Calculated properties

Compound & Space group & System & Functional & Remark & Result & expt. \\
\hline
Cs$_{4}$RhO$_{4}$ & C2/m, monoclinic & nitrogen atom occupying an oxygen lattice site, 1 in 16 & HSE06 hybrid DFT & - & computed widest gap near the Fermi level 1.659 eV; computed gap between filled and empty levels 1.659 eV; net spin moment of the cell 9 μB; largest spin moment on one atom 1.540 μB & - \\
La2Cd2PSbO2 & P4mm & N substituting for O, 1 in 8 & HSE06 hybrid DFT & - & computed widest gap near the Fermi level 1.088 eV; computed gap between filled and empty levels 0.000 eV & - \\
Mg$_{2}$Cd$_{3}$Zn$_{3}$S$_{8}$ & Pm, monoclinic & - & HISS & - & computed widest gap near the Fermi level 3.341 eV; computed gap between filled and empty levels 3.341 eV & - \\
titanium trisulfide & P2$_{1}$/m, monoclinic & rhodium atom occupying a titanium lattice site, 1 in 8 & HSE06+D3(BJ) & - & computed widest gap near the Fermi level 1.034 eV; computed gap between filled and empty levels 0.000 eV & undoped TiS3 (P21/m): band gap = 1.3 eV \\
Li2PdTeO6 & R3 & As substituting for Te, 1 in 4 & HSE06 hybrid DFT & - & computed widest gap near the Fermi level 2.843 eV; computed gap between filled and empty levels 0.399 eV; net spin moment of the cell 1 μB; largest spin moment on one atom 0.121 μB & - \\
In$_{3}$AlO$_{6}$ & R$\bar{3}$, rhombohedral & cadmium atom occupying an aluminum lattice site (site 1 of 2), 1 in 4 & HSE06 hybrid DFT & doubtful: the cells may be in different spin or electronic states, so their differences needn't come from the stated change & computed widest gap near the Fermi level 2.368 eV; computed gap between filled and empty levels 0.000 eV & - \\
TlGaF$_{6}$ & R$\bar{3}$, rhombohedral & - & PBEsol+D3(BJ) & doubtful & computed widest gap near the Fermi level 2.895 eV & - \\
Zn$_{2}$CrAl$_{3}$O$_{8}$ & R$\bar{3}$m, rhombohedral & - & LC-ωPBE & - & computed widest gap near the Fermi level 10.92 eV; computed gap between filled and empty levels 10.92 eV; largest spin moment on one atom 2.590 μB & - \\
Pb3O4 & P42/mbc & Sb substituting for Pb (6-fold site), 1 in 12 & DFT-LDA & - & computed widest gap near the Fermi level 0.672 eV; computed gap between filled and empty levels 0.000 eV & Pb3O4 (P42/mbc): band gap = 2.1 eV (n-type) \\
Na$_{2}$BiInSe$_{4}$ & P2/m, monoclinic & neutral sodium vacancy defect (site 2 of 2), 32-atom cell & HSE06 hybrid DFT & - & computed widest gap near the Fermi level 1.204 eV; computed gap between filled and empty levels 0.000 eV & - \\
Sr$_{2}$GeS$_{4}$ & P2$_{1}$/m, monoclinic & lead atom occupying a strontium lattice site (site 2 of 2), 1 in 8 & AK13 & - & computed widest gap near the Fermi level 3.032 eV; computed gap between filled and empty levels 3.032 eV & - \\
Pb$_{5}$SnS$_{2}$Te$_{4}$ & Pm, monoclinic & - & DD-RSH-CAM & - & computed widest gap near the Fermi level 0.637 eV; computed gap between filled and empty levels 0.637 eV & - \\